{"formula": "InGaZnO4", "sg": "P2/m", "case": "Al on Ga's site next to interstitial F, Ga and Zn ordered in rows, charge -1, atom: O with 1 Ga at 1.81 Å, 1 Al at 1.90 Å, 2 Zn at 2.18 Å and 1 F at 2.27 Å, 1.9 Å from the defect", "xc": "r2SCAN", "ground-state Bader charge of O [e]": -1.41, "Δq_Bader(O) relative to the pristine bulk [e]": -0.11}
{"formula": "amorphous In-Ga-Zn oxide (In:Ga:Zn = 2:1:3)", "case": "O atom (bonded to 1 In and 3 Zn; 3.77 Å from the defect) at interstitial H (charge -1; as a hydroxyl; nearest metals Zn at 2.5 Å, Zn at 2.6 Å, In at 2.7 Å, In at 2.9 Å and Zn at 2.9 Å)", "xc": "LAK on r²SCAN geometries", "remark": "such values missed their lab check; a learned potential made the glass; it may ionize in a larger cell; metals trap two of the electrons, and in HSE06 such forms are almost never as stable as charge +1", "¹⁷O C_Q [MHz]": 2.29}
{"formula": "CCHCHCCHCHC* + O* -> CCHCHCCHCC* + OH* on Rh (211)", "xc": "harmonic transition-state theory on optB88-vdW//rev-vdW-DF2", "remark": "the same calculation in rev-vdW-DF2 missed its lab check on barriers", "log10 of the forward rate constant in s⁻¹ at 200 °C, per site at unit coverages": -1.1, "log10 of the forward rate constant in s⁻¹ at 300 °C, per site at unit coverages": 1.4, "log10 of the forward rate constant in s⁻¹ at 400 °C, per site at unit coverages": 3.2, "log10 k_b (s⁻¹ per site, unit coverages) at 300 °C": 6.2}
{"formula": "H2S on α-cristobalite SiO2(101) with 4.9 Si-H/nm²", "case": "molecular adsorption, coverage 0.61 nm⁻²", "xc": "RPA+rSE@PBEsol//r²SCAN+rVV10", "remark": "not checked against measurements", "adsorption energy, negative when adsorption is favourable [eV]": -0.21}
{"formula": "Mo", "sg": "Im-3m", "case": "Zn on Mo's site next to a vacancy of Mo, in the lowest form on its migration path", "xc": "PBEsol", "remark": "this method missed its lab check", "defect relaxation volume [Å³]": -7.4}
{"formula": "anatase titanium dioxide", "case": "interstitial H atom paired with an interstitial H atom (H_i–H_i), C_2h configuration in charge state +2", "xc": "HSE06 at r²SCAN's lattice", "2nd smallest bond length r(H–O) at the defect centre [angstrom]": 0.973, "r(H···O) to the closest acceptor faced by the other of the two H in the defect [angstrom]": 2.136, "minimum H-O bond distance at the defect site [angstrom]": 0.973, "H···O distance from one of the defect's two H atoms to the nearest acceptor it faces [angstrom]": 2.135}
{"formula": "zinc telluride (ZnTe)", "sg": "F-43m", "case": "Re at the Zn position (Re_Zn), growth conditions chosen to minimise the dopant's formation energy, chemical potentials of 0 eV (Re) and -0.82 eV (Zn) referenced to the elements", "xc": "r²SCAN+rVV10 with HSE06 band edges", "remark": "not checked against measurements", "formation energy in the +2 charge state with the Fermi level at the valence band maximum [eV]": 2.57, "formation energy in the +1 charge state with the Fermi level at the valence band maximum [eV]": 2.67, "formation energy in the 0 charge state with the Fermi level at the valence band maximum [eV]": 3.83, "formation energy in the -1 charge state with the Fermi level at the valence band maximum [eV]": 5.68, "formation energy in the -2 charge state with the Fermi level at the valence band maximum [eV]": 7.65, "formation energy in the -3 charge state with the Fermi level at the valence band maximum [eV]": 10.33}
{"formula": "amorphous Si2N2O network", "case": "reaction Si-O + H2 → Si-H + H-O of one molecule with one Si-O bond, bond with the minimum transition-state energy among those sampled", "xc": "PBE0-D3(BJ) on r²SCAN+rVV10 geometries", "remark": "barely checked against measurements; a learned potential made the glass; probably about 0.2 eV too low, to judge by coupled cluster on molecules; the attacked bond doesn't fully break", "activation energy relative to the molecule's lowest-energy state next to the bond [eV]": 1.66}
{"formula": "SiO2 on Si0.75Ge0.25(001) pseudomorphic to Si", "case": "Si atom (bonded to 3 O at 1.62 to 1.66 Å and 1 Si at 2.47 Å; 1.3 Å from the defect's centre; 5.6 Å into the amorphous SiO2 from the interface) at an O vacancy (charge 0; 5.6 Å into the amorphous SiO2 from the interface) in a stack", "xc": "HSE06 ΔSCF", "remark": "atoms' shifts narrowly missed their lab check; one small model of the interface; the alloy is an ordered stand-in; the frozen core made Si's shifts 12% too large in test molecules", "Si 2p binding energy shift with respect to the same atom without the defect [eV]": -0.56}
{"formula": "WO2I2⁻(g) → WOI2⁻(g) + O(g)", "xc": "ωB97M-V//ωB97X-D3(BJ)", "remark": "not checked against measurements", "reaction energy for dissociation at 0 K [eV]": 7.22}
{"formula": "oxygen vacancy with incorporated hydrogen near the interface between amorphous HfO2 and the amorphous InGaZn4O7 beneath it", "case": "0.6 Å into the a-InGaZn4O7 from interface 1", "xc": "HSE06", "remark": "one site in one model; the passivant doesn't stay bonded at the defect; its depth differs with its charge", "total spin magnetic moment (q = +2) [μ_B]": 1, "shortest interatomic distance from the H atom to a bonded neighbour, O, charge state +2 [angstrom]": 0.981, "Q(H) from IAO analysis, charge state +2 [e]": 0.36, "maximum Hirshfeld spin moment on a single atom (Ga), charge state +2 [μ_B]": 0.38}
{"formula": "perovskite (BaTiO3)_8 containing 1 Ti-site Y and 1 O-site F", "case": "stress-free P1 cell, most stable ordering found, pseudocubic frame with a ≤ b ≤ c", "xc": "LDA", "remark": "not checked against measurements; the cell is polar, so this may be a frozen ferroelectric's response; includes local shifts around the defects", "ionic polarisation using formal charges [μC/cm2]": 14.5}
{"formula": "gas-phase dissociative electron attachment e⁻ + BH(NHMe)2 → BH(NHMe)⁻ + NHMe", "xc": "PBE0-D3(BJ)//ωB97X-D3(BJ)", "remark": "not checked against measurements", "minimum energy thermochemically required for the reaction at 0 K [eV]": 5.25}
{"formula": "WC", "sg": "P-6m2", "case": "WC-type structure, in shear on (0001) along [1-100], other stresses relaxed", "xc": "RPBE", "remark": "not checked against measurements", "γ_eng at τ_peak [%]": 15.4}
{"formula": "OH-terminated m-HfO2(-111) (terminal OH: 2.3 nm⁻², bridging OH: 2.3 nm⁻²)", "case": "Cl atom (bonded to Zr) of intact adsorbed ZrCl4, adsorption density 0.76 nm⁻²", "xc": "r²SCAN+rVV10", "remark": "at best metastable, as a reacted form is lower; a bond of the surface opens", "r(Cl-Zr) [angstrom]": 2.37, "z coordinate relative to the highest non-hydrogen atom of the slab without adsorbate [angstrom]": 2.8}
{"formula": "gaseous Ir(hfac)(CO)⁻", "case": "doublet, anion of: carbonyl(hexafluoroacetylacetonato)iridium", "xc": "ωB97X-D3(BJ)", "shortest distance from the central iridium atom to a ligand oxygen atom [angstrom]": 2.127, "maximum Ir–O distance (central atom to ligand) [angstrom]": 2.411, "Ir–C distance (center to ligand) [angstrom]": 1.784, "minimum bond angle θ(C–Ir–O) [deg]": 107, "largest ∠C–Ir–O [deg]": 172, "θ_O-Ir-O [deg]": 81}